DFT results

DFT (r2SCAN) run on tetragonal CaSi2 finished: c-axis resistivity–mean free path product = 33.13 10⁻¹⁶ Ω m², total energy with respect to the R-3m structure = 24.18 meV atom⁻¹
DFT (PBEsol) run on δ-TiH2 in Fm-3m, +2% biaxial strain in the (001) plane finished: c-axis resistivity–mean free path product = 13.69 10⁻¹⁶ Ω m², E(ε) − E(0) = -2.305 meV atom⁻¹, half-trace of the in-plane stress tensor (compression negative) = -0.854 GPa
DFT (PBEsol) run on C15 HfW2 in Fd-3m, +0.5% uniaxial strain along [111] finished: c-axis resistivity–mean free path product = 14.66 10⁻¹⁶ Ω m², E(ε) − E(0) = 0.386 meV atom⁻¹, uniaxial stress (tension positive) = 1.383 GPa
DFT (PBEsol) run on Zr2Ga in I4/mcm finished: c-axis resistivity–mean free path product = 8.838 10⁻¹⁶ Ω m²
DFT (PBEsol) run on Zn3Ga2 in R-3m, on the lattice of Li3Ga2 finished: c-axis resistivity–mean free path product = 5.506 10⁻¹⁶ Ω m²
DFT (PBEsol) run on Pt2Al3 in P-3m1, +1% uniaxial strain along [0001] finished: c-axis resistivity–mean free path product = 27.33 10⁻¹⁶ Ω m², E(ε) − E(0) = 1.234 meV atom⁻¹, uniaxial stress (tension positive) = 2.494 GPa
DFT (r2SCAN) run on CaPd2P2 in I4/mmm, No. 139 finished: c-axis resistivity–mean free path product = 9.574 10⁻¹⁶ Ω m²
DFT (r2SCAN) run on Zr2VCN2 in P3m1, No. 156 finished: c-axis resistivity–mean free path product = 21.85 10⁻¹⁶ Ω m²
DFT (PBEsol) run on AgAl4 in I4/m, No. 87, constrained to the CuAl4 lattice finished: c-axis resistivity–mean free path product = 5.857 10⁻¹⁶ Ω m²
DFT (PBEsol) run on HfNbN in P4/nmm, No. 129, constrained to the TaNbN lattice finished: c-axis resistivity–mean free path product = 13.94 10⁻¹⁶ Ω m²
DFT (r2SCAN) run on AlCu in P4/mmm finished: c-axis resistivity–mean free path product = 7.355 10⁻¹⁶ Ω m²
DFT (PBEsol) run on IrO2 in P42/mnm finished: c-axis resistivity–mean free path product = 15.36 10⁻¹⁶ Ω m²
DFT (PBEsol) run on AlB2-type ZrB2 finished: c-axis resistivity–mean free path product = 24.89 10⁻¹⁶ Ω m²
DFT (PBEsol) run on Ni2Ga3 in P-3m1, No. 164, biaxially strained by +2% in the (0001) plane finished: c-axis resistivity–mean free path product = 17.95 10⁻¹⁶ Ω m², half-trace of the in-plane stress tensor (compression negative) = 5.109 GPa
DFT (PBEsol) run on C15 ZrMo2 in Fd-3m, No. 227, biaxially strained by +2.4% in the (001) plane finished: c-axis resistivity–mean free path product = 12.07 10⁻¹⁶ Ω m², E(ε) − E(0) = 15.05 meV atom⁻¹, half-trace of the in-plane stress tensor (compression negative) = 5.373 GPa
DFT (r2SCAN) run on LaAl2Ge2 in P-3m1, No. 164, under uniaxial strain of +1% in the [0001] direction finished: c-axis resistivity–mean free path product = 68.75 10⁻¹⁶ Ω m², E(ε) − E(0) = 0.691 meV atom⁻¹, uniaxial stress (tension positive) = 0.868 GPa
DFT (PBEsol) run on hexagonal WC finished: c-axis resistivity–mean free path product = 27.89 10⁻¹⁶ Ω m²
DFT (PBEsol) run on HfTaN2 in P-6m2, No. 187 finished: c-axis resistivity–mean free path product = 7.914 10⁻¹⁶ Ω m²
DFT (r2SCAN) run on Ti2RuCu in P4mm, No. 99 finished: c-axis resistivity–mean free path product = 9.378 10⁻¹⁶ Ω m²
DFT (PBEsol) run on Hf2CO in R3m, No. 160, constrained to the Hf2CN lattice finished: c-axis resistivity–mean free path product = 15.14 10⁻¹⁶ Ω m²
DFT (r2SCAN) run on CaCu2Si2 in I4/mmm, No. 139 finished: c-axis resistivity–mean free path product = 9.900 10⁻¹⁶ Ω m²
DFT (PBEsol) run on L11 PtCu, uniaxial [0001] strain of +4.5%, laterally clamped finished: c-axis resistivity–mean free path product = 12.32 10⁻¹⁶ Ω m², uniaxial stress (tension positive) = 13.36 GPa
DFT (PBEsol) run on RhRu5 in P-6m2, No. 187 finished: c-axis resistivity–mean free path product = 5.278 10⁻¹⁶ Ω m²
DFT (PBEsol) run on CaZn5 in P6/mmm, No. 191 finished: c-axis resistivity–mean free path product = 11.17 10⁻¹⁶ Ω m²
DFT (PBEsol) run on Hf2ZrC3 in P-3m1, No. 164, constrained to the Hf2TiC3 lattice finished: c-axis resistivity–mean free path product = 26.38 10⁻¹⁶ Ω m²
DFT (r2SCAN) run on Ni3AgIn2 in P-6m2 finished: c-axis resistivity–mean free path product = 11.53 10⁻¹⁶ Ω m²
DFT (PBEsol) run on Ag2InSn in P4/mmm, No. 123 finished: c-axis resistivity–mean free path product = 10.06 10⁻¹⁶ Ω m²
DFT (PBEsol) run on AlB2-type HfB2, pressure: 10 GPa finished: c-axis resistivity–mean free path product = 23.11 10⁻¹⁶ Ω m²
LDA (VWN) run on hcp Mg in P63/mmc finished: c-axis resistivity–mean free path product = 8.322 10⁻¹⁶ Ω m²
AM05 run on gamma-TiAl in P4/mmm, No. 123, SL with (m, n) = (1, 1) finished: c-axis resistivity–mean free path product = 9.991 10⁻¹⁶ Ω m²
DFT (r2SCAN) run on Ta2NbN3 in P-6, No. 174 finished: c-axis resistivity–mean free path product = 39.03 10⁻¹⁶ Ω m², νH = 0.246, polycrystalline longitudinal sound velocity = 6.867 km/s, speed of sound (shear waves, polycrystal) = 3.984 km/s, θD from the mean sound velocity = 584.7 K
DFT (r2SCAN) run on ZrTaC2 in P4/mmm, No. 123, SL with (m, n) = (1, 1) finished: c-axis resistivity–mean free path product = 9.250 10⁻¹⁶ Ω m²